Calculated properties

G0W0@ωB97X-D3(BJ)//ωB97X-D3(BJ) predicts that gaseous ZnEt(NEt2) (name: (diethylamido)(ethyl)zinc) (remark: not checked against measurements) has an E_B of occupied level 14 (numbered from the HOMO, degenerate levels grouped) of 15.8 eV, an E_B of occupied level 15 (numbered from the HOMO, degenerate levels grouped) of 16.4 eV, an E_B of occupied level 16 (numbered from the HOMO, degenerate levels grouped) of 16.4 eV, an E_B of occupied level 17 (numbered from the HOMO, degenerate levels grouped) of 19.2 eV, an E_B of occupied level 18 (numbered from the HOMO, degenerate levels grouped) of 19.9 eV and an E_B of occupied level 19 (numbered from the HOMO, degenerate levels grouped) of 20.1 eV.
PBEsol ΔSCF on r2SCAN+rVV10 geometries predicts that a C atom (bonded to 2 H and 2 C) of intact adsorbed (3-aminopropyl)triethoxysilane on dried amorphous SiO2, with strained, exposed Si and 1.4 free OH per nm² (coverage 0.69 per nm²) (remark: its lab check passed, but had no case like this; one small patch, and a learned potential made the glass; the surface is metastable, as it has a lower form) has a BE(C 1s) relative to E_vac of the surface prior to adsorption (single-line experimental calibration) of 291.02 eV.
RPBE on r2SCAN geometries predicts that Pt on Au's site in AuAl2 (Fm-3m) (remark: not checked against measurements) has a Pt impurity formation energy, referenced to bulk Pt and bulk Au of -1.58 eV.
LAK on r2SCAN geometries gives a Zn atom (with a share of the trapped electrons; neighbours O at 1.91, 2.03, 2.18 and 2.34 Å; nearest metal Zn at 2.44 Å; 2.59 Å from the defect) at interstitial H (charge -1; as a hydroxyl; nearest metals Zn at 2.6 Å, In at 2.6 Å, In at 2.9 Å, In at 2.9 Å and In at 3.0 Å) in amorphous mixed oxide of indium, gallium and zinc in the atomic proportions 2:1:2 (remark: such values missed their lab check; a learned potential made the glass; it may ionize in a larger cell; metals trap two of the electrons, and in HSE06 such forms are almost never as stable as charge +1; the sign means little, as η is near 1) a QCC C_Q for Zn-67 of 20.2 MHz and an electric-field-gradient (EFG) asymmetry η of 0.91.
r²SCAN predicts that an O atom (bonded to 1 In and 3 Ga; 3.08 Å from the defect) at an O vacancy (charge 0; the missing O was bonded to 2 In and 1 Ga; nearest metals Ga at 1.5 Å, In at 2.4 Å, In at 2.5 Å, Zn at 2.9 Å and Ga at 2.9 Å) in amorphous In-Ga-Zn oxide (In:Ga:Zn = 2:3:1) (remark: such values missed their lab check; a learned potential made the glass) has a ¹⁷O NMR quadrupolar coupling parameter C_Q of -2.38 MHz and an electric-field-gradient (EFG) asymmetry η of 0.82.
r²SCAN predicts that a C substitutional on O paired with a Si substitutional on Hf in ferroelectric orthorhombic hafnium dioxide (charge +2, at a 4-fold site of O, C1 symmetry, local vibrational mode: the 2nd highest of 3) (remark: the structure may be metastable in r2SCAN) has a mode kinetic energy fraction on O at 1.64 Å from the defect's Si of 0.38, a fraction of the mode's kinetic energy localized on the defect's Si atom of 0.35, a mode kinetic energy fraction on O at 1.68 Å from the defect's Si of 0.10 and a fraction of the mode's kinetic energy localized on the defect's C atom of 0.08.
optB88-vdW//rev-vdW-DF2 predicts that the reaction CH3CH2I* → CH3CHI* + H* on Ir(111) precovered with 2.9 CH2CHCH2 per nm² (1.03 nm² cell) (remark: the same calculation in rev-vdW-DF2 missed its lab check on clean surfaces' barriers; the layer rearranges into a higher form than its reference, and a lower one may exist) has an activation barrier relative to the adsorbed reactant of 1.11 eV, a reverse reaction barrier with respect to separately adsorbed products of 1.14 eV and a change in transition-state energy from the clean surface, with both energies relative to the gas of 0.61 eV.
DD-PBE0 on HSE06 geometries gives a Nb substitutional on Mg in magnesium monoxide (charge +2, spin 1/2, about D4h symmetry, nucleus: O with 1 Nb at 2.00 Å and 5 Mg at 2.18 to 2.27 Å, 2.0 Å from the atom with the most spin, mean of 2 alike) a ¹⁷O isotropic hyperfine coupling constant of 2.31 MHz, an axial component of the ¹⁷O hyperfine tensor, (A∥ − A_iso)/2 of -0.83 MHz, an oxygen-17 quadrupole coupling constant (QCC) of 0.46 MHz and an atomic spin population (Voronoi partitioning) of -0.004 electrons.
TASK on r2SCAN geometries gives W-doped InGaZnO4 (R3m, 4% of Ga sites, 4.9×10²⁰ cm⁻³) (Ga/Zn layer-ordered crystal, charge-neutral dopants repeated periodically, cell at the pristine-host r2SCAN lattice, dopant site 3m, spin-orbit omitted) (remark: not checked against measurements) a theoretical E_C − E_V of the undoped host of 2.669 eV.
r2SCAN+rVV10 predicts that the reaction O-H* + ZrCl4 → O-ZrCl3* + HCl (first ligand exchange) on chlorinated α-Al2O3(0001), with 5.1 terminal Cl and 5.1 bridging OH per nm² (1.37 nm² cell) has a theoretical thin-slab E_g including surface states prior to reaction of 5.96 eV and a theoretical thin-slab band gap including surface states after the reaction and removal of any gaseous product of 3.43 eV.
RPBE at r2SCAN's lattice gives a N substitutional on O in monoclinic gallia (+1 charge state, 3-fold coordinated O site, Cs symmetry) a N–O bond length at the defect of 1.556 Å.
r2SCAN+rVV10 gives the band of the skeletal bend at N bonded to Al, two C and Hf (mixed with the Hf-N stretch of N bonded to Al, two C and Hf; Al-N stretch of N bonded to Al, two C and Hf; the lower in wavenumber of 2 such; one mode per cell) at the reacting site after the step Hf(NMe2)4 → Hf(NMe2)3* + NMe2* on bare Al(111) surface (cell area 1.1 nm²) (remark: not checked against measurements; the product may have lower forms) an infrared intensity per cell for polarization perpendicular to the surface of 1.8 km/mol.
PBE0-D3(BJ)/SMD//B3LYP-D4 predicts that Zr–O bond cleavage in Zr(OH)F2-OZr(OH)3 (a cluster model of ZrO2) by F⁻ in aqueous solution (3 addl. explicit H2O, 1 M etchant, alt. path (not lowest found), ligand association at the metal first) (remark: this method missed its lab check; the metal has fewer neighbors than in many solids, so may react far more easily than its film; the metal may hold too few waters; ωB97M-V's barriers on metals are below measured ones; forms with a further bridge, which can be much lower, were left out) has a Gibbs energy of activation at 25 °C taken as the largest increase from the reactants or any preceding minimum of 58.2 kJ/mol.
ωB97M-V/C-PCM//B3LYP-D4 predicts that aqueous-phase Si–H hydrolysis of SiH2(OH)-H by H2O (associative pathway in pure water, 3 extra explicit H2O) (remark: this method missed its lab check; the change with temperature is unreliable) has a log10 of the Eyring rate constant per bond (s⁻¹) in pure water at 80 °C of -4.8 and a log10 of the Eyring rate constant per bond (s⁻¹) in pure water at 160 °C of -3.0.
LC-ωPBE-D3(BJ)/SMD//B3LYP-D4 gives the aqueous cleavage of the Si-O bond of SiF3-OAl(OH)3⁻ (a cluster model of a silicate of Al) by water (helped by H3PO4) (3 extra explicit H2O, [etchant] = 1 M, associative pathway) (remark: this method missed its lab check; in ωB97M-V/SMD it lies below a neighboring minimum, so is no barrier from that side; includes the metal's uptake of water; the metal may hold too few waters; forms with a further bridge, which can be much lower, were left out) a G_rel of the 4th TS (H transfer, 25 °C, zero at separated reactants) of -12.6 kJ/mol.
DFT-LDA predicts that a 5-layer stack of H-MoTe2 in AbA BcB AbA BcB CaC stacking (stacking order: bottom → top, anions: uppercase) (remark: not checked against measurements) has a perpendicular separation of neighbouring atomic planes across the gap between layers 1 and 2 from the bottom of 3.330 Å, a perpendicular separation of neighbouring atomic planes across the gap between layers 2 and 3 from the bottom of 3.342 Å, a perpendicular separation of neighbouring atomic planes across the gap between layers 3 and 4 from the bottom of 3.343 Å and a perpendicular separation of neighbouring atomic planes across the gap between layers 4 and 5 from the bottom of 3.331 Å.
r²SCAN predicts that a Ga atom (bonded to 5 O; 3.99 Å from the defect) at an O vacancy holding one H (charge +1; as H on metal; the missing O was bonded to 3 In; nearest metals In at 2.1 Å, In at 2.2 Å, In at 2.9 Å, In at 3.7 Å and In at 3.7 Å) in amorphous In-Ga-Zn oxide (In:Ga:Zn = 4:1:1) (remark: such values missed their lab check; a learned potential made the glass) has a C_Q(⁷¹Ga) of 18.1 MHz and an electric-field-gradient (EFG) asymmetry η of 0.85.
r2SCAN+rVV10 predicts that an interstitial As atom in rock-salt lead monoselenide (Fm-3m, cubic) has a distance between As and its nearest neighbor Se in the +3 charge state of 2.54 Å, a distance between As and its nearest neighbor Se in the +1 charge state of 2.56 Å and a distance between As and its nearest neighbor Se in the -1 charge state of 2.32 Å.
TASK on r2SCAN geometries gives InGaZnO4 (R3m) with V on 11.1% of the Zn sites (1.4×10²¹ cm⁻³) (crystal with Ga and Zn in separate layers, periodic array of neutral dopants, at the undoped r2SCAN lattice, no spin-orbit coupling) (remark: not checked against measurements) a V-projected weight of the conduction-band edge of 0.5 % and a minority-spin CBM minus majority-spin CBM of 0.026 eV.
HSE predicts that Mg on Zn's site next to interstitial F in InGaZnO4 (P2/m) (with its cations ordered, net spin 1 μB at charge 0 and 0 μB at charge -1) (remark: the same atoms are lower as another defect) has a configuration coordinate displacement ΔQ for the 0/-1 transition of 5.34 amu^½ Å and a largest atom displacement on changing charge state, 0/-1 of 0.57 Å.
HSE06 on r2SCAN geometries predicts that an O atom (bonded to 3 In and 1 Zn; 3.77 Å from the defect) at an O vacancy holding one H (charge -1; as H on metal; the missing O was bonded to 2 In and 1 Zn; nearest metals In at 1.4 Å, In at 2.0 Å, Zn at 3.1 Å, Zn at 3.2 Å and In at 3.7 Å) in amorphous ternary oxide containing indium and zinc in a mole ratio of 2 to 1 (remark: such values missed their lab check; a learned potential made the glass; metals trap two of the electrons, and in HSE06 such forms are almost never as stable as charge +1; includes a lasting rearrangement of the glass; the sign means little, as η is near 1) has a ¹⁷O NMR quadrupolar coupling parameter C_Q of 3.43 MHz.
r2SCAN on PBEsol geometries predicts that structurally amorphous Ta48Ti12N40 (quenched from the melt) (remark: one sample is partly crystalline; a learned potential made the glass) has an approximate fractional Ta character of the projected DOS at ε_F of 72 %, an approximate fractional Ti character of the projected DOS at ε_F of 20 % and an approximate fractional N character of the projected DOS at ε_F of 8 %.
HSE gives a vanadium substitutional on Zr in monoclinic zirconium oxide (P2_1/c, monoclinic) (ground-state structure at each charge state q) (remark: the supercell may bias an open shell's anisotropy; not checked against measurements) a hydrostatic strain-induced shift in formation energy for charge state q = -1 at ΔV/V = -1.5%, with E_F at the valence band maximum of -58 meV, a hydrostatic strain-induced shift in formation energy for charge state q = -1 at ΔV/V = +1.5%, with E_F at the valence band maximum of 78 meV, a ΔE_form (-2% biaxial strain, (001) plane, q = -1, E_F at VBM) of -38 meV, a ΔE_form (+2% biaxial strain, (001) plane, q = -1, E_F at VBM) of 51 meV, a change in defect formation energy at -1% strain under uniaxial stress along [100], charge state -1, Fermi level at the VBM of 24 meV and a change in defect formation energy at +1% strain under uniaxial stress along [100], charge state -1, Fermi level at the VBM of -19 meV.
r²SCAN gives B substituting for Si at the Σ9 (221)[1-10] symmetric tilt grain boundary in diamond-cubic Si (substituting on the most compressed Si site, charge 0, one solute atom per 1.33 nm²) (remark: not checked against measurements; its zero is rough, as the thin grains aren't like the bulk; a carrier is delocalized, so it depends on the cell's size) a solute segregation energy, referenced to a substitutional site in bulk Si (negative values favour segregation) of -0.19 eV.
PBE0-D3(BJ)/SMD//B3LYP-D4 with no outer waters predicts that the aqueous conversion of [Hf(C2H3O2)2(OH)4]²⁻ (distorted pentagonal bipyramidal, singlet, ligand bound by 3 carboxyl O) to [Hf(C2H3O2)2(OH)4]²⁻ (octahedral, singlet, ligand bound by 2 carboxyl O) (ligand, in any protonation state: acetate) (remark: not checked against measurements) has a Gibbs energy change under standard-state conditions at 25 °C of -12.3 kJ/mol.
ωB97M-V/SMD//B3LYP-D4 predicts that the fifth transition state in the aqueous cleavage of the Ge-O bond of Ge(OH)F2-OSiH3 (a cluster model of SiGe's oxide) by OH⁻ (3 further explicit waters, etchant at 1 mol/L, associative path; at this point: Ge-O breaks) has a bond order (Wiberg) of the Ge–O linkage to the departing fragment of 0.09, an IAO partial charge of the central Ge of 1.78 e and an IAO-derived partial atomic charge on the O being displaced of -0.90 e.
r2SCAN with semicore states predicts that an In atom (bonded to 6 O at 2.11 to 2.64 Å) in amorphous mixed oxide of indium, gallium and zinc in the atomic proportions 3:2:1 (defect-free, melt-quenched sample 3) (remark: such values missed their lab check, which had only other elements; a learned potential made the glass) has a C_Q(¹¹⁵In) of 299 MHz.
r2SCAN+rVV10 predicts that a surface O atom (bonded to H and 2 Ti; 1.0 Å below the adsorbate-free surface's top heavy atom) beside the adsorbed product of the step O-TiBr3* + H2O → O-TiBr2(OH)* + HBr (earlier: TiBr4 binds at O-H and loses Br as HBr) on hydroxylated anatase TiO2(001) at a terminal OH coverage of 4.7 nm⁻² (surface concentration Γ = 0.78 nm⁻²) (remark: the real surface's full reconstruction is left out; the product may have lower forms) has an O–H bond length of 0.97 Å, a length of the shortest oxygen–titanium bond of 1.92 Å and a longest O–Ti bond length of 2.23 Å.
r2SCAN+rVV10 predicts that polar orthorhombic (Pca2_1) Hf0.5Zr0.5O2, La on 6.25% of cation sites, Y on 6.25% of cation sites, compensating O vacancies on 3.12% of O sites (fully relaxed, one Hf14Zr14La2Y2O62 special quasirandom structure (SQS), single-domain, x_1 along the long axis and x_3 along P, with P referenced to fluorite) (remark: not checked against measurements) has a 33 component of the piezoelectric stress tensor e of -0.99 C/m², a 31 component of the piezoelectric stress tensor e of -0.55 C/m², a 32 component of the piezoelectric stress tensor e of -1.04 C/m², a 15 component of the piezoelectric stress tensor e of 0.12 C/m² and a 24 component of the piezoelectric stress tensor e of 0.70 C/m².
harmonic transition-state theory on optB88-vdW//rev-vdW-DF2 predicts that the elementary step CH2CN* → CHCN* + H* at the Hf/N-terminated (100) surface of HfN (remark: the same calculation in rev-vdW-DF2 missed its lab check on barriers) has a log10(k_f/s⁻¹) at 200 °C of 1.6, a log10(k_f/s⁻¹) at 300 °C of 3.6, a log10(k_f/s⁻¹) at 400 °C of 5.0 and a log10 of the reverse rate constant in s⁻¹ at 300 °C, per site at unit coverages of 2.3.
PBEsol ΔSCF on r2SCAN+rVV10 geometries gives a C atom (bonded to H, N and C; C-N 1.35 Å, C-C 1.38 Å) of intact adsorbed pyridine on AlN(0001) with 3/4 ML of F (1 ML = one per top-layer Al atom) (surface concentration Γ = 1.00 nm⁻²) (remark: not checked against measurements; the slab has an unscreened polarization field; a bond of the surface opens) a ΔBE(C 1s) relative to C bonded to H, N and C in gaseous pyridine of 0.12 eV.
r²SCAN predicts that an In atom (bonded to 5 O; 3.81 Å from the defect) at interstitial H (charge -1; as a hydroxyl; nearest metals Zn at 2.3 Å, Zn at 2.4 Å, Zn at 2.5 Å, Zn at 2.5 Å and Zn at 2.5 Å) in amorphous In-Zn oxide (In:Zn = 1:3) (remark: such values missed their lab check, which had only other elements; a learned potential made the glass; it may ionize in a larger cell; metals trap two of the electrons, and in HSE06 such forms are almost never as stable as charge +1) has a C_Q(¹¹⁵In) of 173 MHz and an electric-field-gradient (EFG) asymmetry η of 0.12.